Calculated properties

[r2SCAN] zinc-blende InP (F-43m), substitutional C impurity at the P site complexed with a P-on-In antisite defect, charge -1, C3v symmetry, local vibrational mode: the highest of 6, mainly a stretch of P-C: KE(defect C)/KE(mode) = 0.79, KE(defect P)/KE(mode) = 0.20, angular deviation from ⟨111⟩ of the motion of the carbon atom in the defect = 0 degrees
[r2SCAN] 2H-WS2 (P63/mmc), N on S's site next to Ta on W's site, 2H polytype, at the measured lattice, charge -1, Cs symmetry, local vibrational mode: the 3rd highest of 4: KE(defect N)/KE(mode) = 0.96, vibration angle of the defect's N atom with respect to the c-axis = 89 degrees
[r2SCAN] wurtzite GaN (P63mc), interstitial N next to interstitial N, charge 0, C1 symmetry, local vibrational mode: the 2nd highest of 7 found about its light atoms, mainly a stretch of N-N: proportion of the vibrational mode's kinetic energy carried by the other atom of the defect's N pair = 0.55, fractional contribution to the kinetic energy of the mode from one nitrogen atom located 1.36 Å from the defect nitrogen = 0.42, angle between the c axis and the displacement of the other of the two N atoms in the defect = 81 degrees
[r2SCAN] alpha-Ge, Bi at a substitutional site complexed with Si at a substitutional site, at the measured lattice, charge +1, C3v symmetry, local vibrational mode: the 2nd highest of 2, mainly a stretch of Bi-Si: KE(defect Si)/KE(mode) = 0.85, kinetic energy fraction of the mode localized on a Bi neighbor at 2.64 Å from the defect Si = 0.04, kinetic energy fraction of the mode localised on the largest contributor of the 3 Ge neighbours at 2.39 Å from the defect Si = 0.03, kinetic energy fraction of the mode localized on the 2nd largest contributor of the 3 Ge neighbors at 2.39 Å from the defect Si = 0.03, squared amplitude of the normalised mass-weighted eigenvector on a Ge atom 2.39 Å from the defect Si, 3rd largest of 3 such values = 0.03, angular deviation from ⟨111⟩ of the motion of the silicon atom in the defect = 0 degrees